Calculated properties

Compound & Symmetry & Case & Theory & Remark & Result \\
\hline
the reaction N2H4* → 2 NH2* on Ir(211) precovered with 9.1 NH per nm² & - & 1.09 nm² cell & rev-vdW-DF2 & not checked against measurements; the layer rearranges into a higher form than its reference, and a lower one may exist & reaction energy at infinite separation of the adsorbed species -0.97 eV \\
reaction Rh(acac)(cod)* → Rh(acac)* + cod* on Rh(111) precovered with 15.9 Zn per nm² & - & 1.57 nm² cell, acac: acetylacetonate, cod: 1,5-cyclooctadiene & RPBE//rev-vdW-DF2 & the clean surface's value is doubtful; only an estimate, as no saddle converged; it binds differently on the clean surface & change in transition-state energy from the clean surface, with both energies relative to the gas 0.15 eV \\
cubic zinc blende ZnO with Se replacing 4.17% of the anions & - & no applied stress or strain, modeled with a Zn48O46Se2 cell & HSE06 on r²SCAN+rVV10 geometries & not checked against measurements & valence band offset relative to the wurtzite phase (anion-aligned) 0.01 eV; ΔCBM vs. wurtzite, anion alignment -0.14 eV \\
bare, unpassivated (001) surface of the C54 polymorph of TiSi2 & - & surface Ti atom (bonded to 7 Si, and to O of the adsorbate; 0.1 Å above the adsorbate-free surface's top heavy atom) beside intact adsorbed SiMe3(OMe), surface coverage 0.64 nm⁻² & RPBE ΔSCF on r²SCAN+rVV10 geometries & its lab check passed, but had no case like this; the thin slab distorts; the surface is metastable, as it has a lower form; its calibration, in a metal, may not carry over; at best metastable, as a reacted form is lower; a bond of the surface opens & binding energy of the Ti 2p3/2 photoemission line (zero at the Fermi level, calibrated using one measured line) 454.07 eV \\
Mo2C & Pbcn & dissolved Ir, rich limits set by the pure elements or spontaneous vacancies, ignoring other compounds & r2SCAN & this method missed its lab check & activation energy for Mo-vacancy-mediated diffusion at equilibrium under Mo-rich conditions, referenced to the most stable site 4.72 eV; equilibrium activation energy Q for diffusion via Mo vacancies in the C-rich limit, measured from its lowest-energy site 4.46 eV \\
zircon (ZrSiO4) & - & Ag(i) center & r2SCAN & - & minimum Ag–O interatomic distance in charge state +3 1.95 Å; minimum Ag–O interatomic distance in charge state +2 2.03 Å; minimum Ag–O interatomic distance in charge state +1 2.14 Å; minimum Ag–O interatomic distance in charge state -1 2.26 Å \\
HF + Si(NH2)(SiH3)2(NHSiH3) reaction yielding SiH3(NH2) + SiF(NH2)(SiH3)2 in water & - & 1 M undissociated species in pure water, implicit solvent only & PBE0-D3(BJ)/SMD//B3LYP-D4 & checked against only a few measurements; the continuum hydrates HF too weakly & Gibbs free energy of reaction at 25 °C -68.1 kJ/mol \\
O vacancy near the interface of nitrided SiO2 on Si0.75Ge0.25(110) strained to Si & - & at a depth of 0.6 Å in amorphous SiO2 from interface 1, 2-fold coordinated by Si & HISS & one site in one model; shallow levels aren't counted & defect charge q stable over the whole Si0.75Ge0.25 bandgap 0.00 e \\
MFM capacitor at 0 V (ferroelectric: Pca21 ZrO2 (001), both electrodes: Si-terminated WSi2 (001)) & - & 8 cation planes thick, tetragonal WSi2 strained to fit the film, abrupt single-domain model, polarization counted from cubic fluorite, polarized from bottom to top, with one O moved from the film's outermost layer into the electrode at the bottom interface, one per 53 Å², neutral cell & r²SCAN+rVV10 & not checked against measurements & nearest Zr-to-vacancy distance (relaxed) 2.37 Å; nearest W-to-vacancy distance (relaxed) 2.38 Å; nearest Si-to-vacancy distance (relaxed) 2.22 Å; nearest O-to-vacancy distance (relaxed) 2.55 Å; relaxed distance from the displaced O to its nearest W neighbor 2.13 Å; relaxed distance from the displaced O to its nearest Si neighbor 1.81 Å \\
MoP (molybdenum monophosphide) & No. 187 & vacancy-mediated migration of Bi, occupying the P lattice site, associated with a missing P atom & r2SCAN & not checked against measurements & vacancy–solute binding energy, positive for attraction 0.18 eV \\
monoclinic zirconium(IV) oxide & No. 14 & Y(Zr)–H(i) pair, charge -1, spin 1/2, about C1 symmetry, nucleus: Zr with 7 O at 2.08 to 2.26 Å, 3.24 Å from the atom with the most spin & PBEsol on HSE06 geometries & not checked against measurements; this charge is never the stable one & ⁹¹Zr quadrupole coupling constant C_Q -14.2 MHz \\
Ru(0001) with a terrace I density of 1.0 per nm² & - & etch step *RuI + *I → RuI2(g) (the Ru is an adatom, and takes I from the terrace), in-plane supercell area: 1.01 nm2 & r²SCAN+rVV10 & - & r(Ru-I) at the TS, bond formed 3.14 Å; length of the shortest of 3 scissile Ru-I bonds in the transition-state geometry 2.69 Å; Ru–I separation at the saddle point (longest of 3 bonds broken in the reaction) 3.18 Å; minimum possible magnitude of the TS imaginary frequency 47 cm⁻¹ \\
the reaction TiCpCl3* + Si* → TiCpCl2* + SiCl* on Si/Ti-terminated Ti5Si3(0001) & - & - & optB88-vdW//rev-vdW-DF2 & the same calculation in rev-vdW-DF2 missed its lab check; the program warned about an electronic state & E_a relative to separately adsorbed reactants 1.54 eV \\
amorphous gallium zinc oxide with an atomic Ga:Zn ratio of 5:1 & - & Ga atom (bonded to 4 O; 3.74 Å from the defect) at interstitial H (charge -1; as a hydroxyl; nearest metals Zn at 2.5 Å, Ga at 2.5 Å, Ga at 2.6 Å, Ga at 2.6 Å and Ga at 2.8 Å) & LAK on r²SCAN geometries & such values missed their lab check; a learned potential made the glass; metals trap two of the electrons & ⁷¹Ga quadrupole coupling constant (C_Q) -17.6 MHz \\
monoclinic HfO2 & P21/c & N on O's site, threefold O site, charge +4, 1 unpaired electron, N relaxed off the site, like an interstitial beside a vacancy, no free-carrier scattering, averaged over directions & PBEsol (partly with r²SCAN force constants) + T-matrix and Boltzmann transport & the same calculation in r2SCAN missed its lab check on dopants that give free carriers; the defect's scattering is probably a little low; leaves out scattering by the defect's spin or reorientation; the host's anharmonic force constants fit less well than usual & lattice thermal conductivity at 300 K for a defect concentration of 1 × 10¹⁷ cm⁻³ 13.1 W m-1 K-1; k_L (300 K, defect conc. 1e18 cm⁻³) 13.1 W m-1 K-1; phonon thermal conductivity at 300 K and a defect density of 1 × 10¹⁹ cm⁻³ 12.5 W m-1 K-1; phonon thermal conductivity at 300 K and a defect density of 1 × 10²⁰ cm⁻³ 9.53 W m-1 K-1; κ_ph (T = 300 K, n_def = 1 × 10²¹ cm⁻³) 4.55 W m-1 K-1 \\
tetragonal rutile tin(IV) oxide & - & Cd(Sn) center, overall spin moment 3 μB when the defect charge is +1, 2 μB when it is 0, metastable arrangement when it is 0 & HSE06 & - & mass-weighted lattice relaxation ΔQ between the +1 and 0 charge states 1.25 amu^½ Å; peak atomic displacement for the +1/0 charge-state pair 0.07 Å \\
clean Pd(111) & - & reaction AlMe3 → AlMe2* + Me* (dissociative adsorption), 1.05 nm² simulation cell & transition-state theory on r²SCAN+rVV10 & this method missed its lab check on barriers; r2SCAN+rVV10's magnetism here may be an artefact & log10(k/s⁻¹) from the adsorbed state at 100 °C 11.7; log10(k/s⁻¹) from the adsorbed state at 200 °C 11.9; log10(k/s⁻¹) from the adsorbed state at 300 °C 12.1; log10(k/s⁻¹) from the adsorbed state at 400 °C 12.2 \\
c-boron nitride & - & v(N)–H(i) pair, charge +1, spin 1/2, about C3v symmetry, nucleus: B with 4 N at 1.56 Å, 3.12 Å from the atom with the most spin, mean of 3 alike & r²SCAN on HSE06 geometries & in a test radical the isotropic part was over 25% off the all-electron value & isotropic ¹¹B hyperfine coupling constant 6.42 MHz; ¹¹B anisotropic hyperfine constant b (A∥ = a + 2b) 0.71 MHz \\
α-cristobalite SiO2(101) surface with 4.9 NH2 groups per nm² & - & Cl atom (in AlCl2; bonded to Al; one of 2 alike) of the adsorbed product of the step N-H* + AlCl3 → N-AlCl2* + HCl, surface coverage 0.61 nm⁻² & HSE06 ΔSCF on r²SCAN+rVV10 geometries & not checked against measurements; one of several forms of this termination; the surface is metastable, as it has a lower form; the product may have lower forms & ΔBE(Cl 2p3/2) vs. Cl bonded to Al in AlCl3(g) -3.08 eV \\
polar orthorhombic (Pca21) ZrO2 with Y on 12.5% of the cation sites and compensating vacancies on 3.12% of the O sites & - & clamped to the polar phase's (001) plane at -2% biaxial strain, in its own lowest orientation, one quasi-random Zr28Y4O62 cell & HSE06 on r²SCAN+rVV10 geometries & not checked against measurements & calculated bandgap energy (counting any defect levels) 4.97 eV \\
Si on Ga's site near the interface of Si3N4 on the polar faces of Al0.25Ga0.75N & - & 1.5 Å into the Al0.25Ga0.75N from interface 2, the N face, (000-1), of Al0.25Ga0.75N against Si3N4, at a site bonded to 4 N, Fermi level at the VBM of Al0.25Ga0.75N, against Si and α-Ga & HSE06 & one site in one model; a hybrid's energy for a metal is a doubtful reference; not checked against measurements & formation energy of the defect with charge q = +1 -3.72 eV; formation energy of the defect with charge q = -1 4.57 eV \\
amorphous In-Zn oxide (In:Zn = 2:1) & - & In atom (bonded to 6 O at 2.15 to 2.22 Å), defect-free, quenched sample 4 & HSE06 on r²SCAN geometries & such values missed their lab check, which had only other elements; a learned potential made the glass & indium-115 quadrupolar coupling C_Q -118 MHz \\
amorphous indium gallium zinc oxide with an atomic ratio of In:Ga:Zn = 1:3:2 & - & O atom (neighbours Ga at 1.83 Å (which has 4 O), Ga at 1.89 Å (4 O), Zn at 2.18 Å (5 O), In at 2.50 Å (6 O); 3.86 Å from the defect) at an O vacancy (charge +2; the missing O was bonded to 3 Ga; nearest metals Ga at 1.9 Å, Ga at 2.1 Å, Ga at 2.4 Å, Ga at 3.3 Å and Ga at 3.3 Å) & LAK on r²SCAN geometries & such values missed their lab check; a learned potential made the glass; includes a lasting rearrangement of the glass & electric quadrupole coupling constant C_Q of the O-17 nucleus 2.78 MHz; quadrupole asymmetry parameter η 0.38 \\
gaseous POF & - & name: fluorooxophosphorus & binary-encounter-Bethe (BEB) theory on G0W0 levels//ωB97X-D3(BJ) & not checked against measurements & electron-impact TICS at 15 eV 0.286 Å²; electron-impact TICS at 20 eV 1.20 Å²; electron-impact TICS at 30 eV 2.91 Å²; electron-impact TICS at 50 eV 4.59 Å²; electron-impact TICS at 70 eV 5.19 Å²; electron-impact TICS at 100 eV 5.35 Å² \\
SiON wet-etch step in which H2PO4⁻ cleaves the Si-N bond of the model cluster Si(OSiH3)3-NHSiH3 in water & - & 1 M etchant, 3 more waters treated explicitly, associative channel & PBE0-D3(BJ)/SMD//B3LYP-D4 & this method missed its lab check & reactant-complex free energy at 25 °C, referenced to the free reactants 22.1 kJ/mol; Gibbs energy of activation Δ‡G for TS1 measured from the isolated reactants (formation of the Si-O bond, 25 °C) 44.4 kJ/mol; ΔG(INT1, adduct) at 25 °C relative to separated reactants 35.6 kJ/mol; Gibbs free energy of TS2 (2 H transfers) relative to the separated reactants at 25 °C 59.0 kJ/mol; relative free energy at 25 °C of the adduct formed as the second intermediate, with the sum of the isolated reactants set to zero 13.9 kJ/mol; G(TS3, Si-N breaking) − ΣG(isolated reactants) at 25 °C 27.0 kJ/mol \\
TaSi2 (tantalum disilicide) & No. 180 & Fe(i) migration & optB86b-vdW on r²SCAN geometries & not checked against measurements & activation energy for migration in the [001] direction 2.62 eV; migration barrier in all three dimensions 2.74 eV; dissolution energy of Fe at the rate-limiting saddle point (reference: bulk iron) 4.01 eV \\
amorphous InGaZnO4 capped with amorphous HfO2 & - & In atom (bonded to 5 O at 2.03 to 2.29 Å; 2.7 Å from the defect's centre; 1.3 Å into the amorphous InGaZnO4 from the interface) at an O vacancy (charge +2; 2.4 Å into the amorphous InGaZnO4 from the interface) in a stack & HSE06 ΔSCF & atoms' shifts narrowly missed their lab check; one small model of the interface; includes a wider rearrangement of the stack; atoms move off their sites & In 3d core-level shift (CLS) referenced to the same atom in the defect-free cell 0.54 eV \\
an O vacancy with added F near the interface of amorphous HfO2 on amorphous Al2O3 & - & 0.9 Å into the amorphous HfO2 from interface 1 & r2SCAN & one site in one model; a nearby site is lower; a lower state of another sort isn't counted; not checked against measurements & fluorine binding energy (positive when bound, relative to the free atom) for a charge-conserving reaction at q = +1 7.40 eV \\
amorphous indium gallium zinc oxide with an atomic ratio of In:Ga:Zn = 1:4:1 & - & O atom (bonded to 2 Ga and 1 Zn; to 2 Ga and 2 Zn without the defect; 3.04 Å from the defect) at an O vacancy holding one H (charge -1; as H on metal; the missing O was bonded to 1 In, 1 Ga and 1 Zn; nearest metals Zn at 2.2 Å, Ga at 2.2 Å, In at 2.5 Å, Ga at 2.8 Å and Zn at 3.1 Å) & r2SCAN & not checked against measurements; a learned potential made the glass; it may ionize in a larger cell; metals trap two of the electrons, and in HSE06 such forms are almost never as stable as charge +1; without the cell's charged background, about 0.2 eV higher per unit of positive charge; with the core hole its sign may differ & initial-state ΔBE(O 1s) vs. the O mean in the defect-free film 0.29 eV; O 1s binding energy shift in the initial-state approximation, relative to the same atom without the defect -0.06 eV \\
ordered Hf0.5Zr0.5O2 & No. 7 & Mg(Hf)–Ta(Hf) pair, ordered alloy, ground-state structure in each charge state & DD-r²SCAN & the supercell may bias an open shell's anisotropy; not checked against measurements & slope of the defect formation energy versus biaxial strain in the (001) plane (tensile positive) for charge state 0 81 meV/%; strain derivative of the defect formation energy under uniaxial tension along [100], charge state 0 15 meV/% \\
A-lanthanum sesquioxide & - & Si(La)–O(i) pair, charge -1, at a 4-fold site of O, C1 but nearly Cs symmetry, local vibrational mode: the 4th highest of 5 & r2SCAN & its lab check passed, but had no case like this; the structure may be metastable in r2SCAN & harmonic vibrational wavenumber 764 cm⁻¹; harmonic wavenumber after ¹⁶O → ¹⁸O isotopic substitution of the defect's oxygen 761 cm⁻¹; harmonic frequency with the defect's ²⁸Si replaced by ³⁰Si 761 cm⁻¹ \\
amorphous indium zinc oxide with an atomic In:Zn ratio of 5:1 & - & O atom (bonded to 3 In; 3.81 Å from the defect) at an O vacancy with one H 4.1 Å away (charge +1; as H on metal; the missing O was bonded to 4 In; the metals nearest to the vacant site are In at 2.2 Å, In at 2.3 Å, In at 2.5 Å, In at 2.7 Å and Zn at 2.9 Å) & HSE06 on r²SCAN geometries & such values missed their lab check; a learned potential made the glass & electric quadrupole coupling constant C_Q of the O-17 nucleus 5.74 MHz \\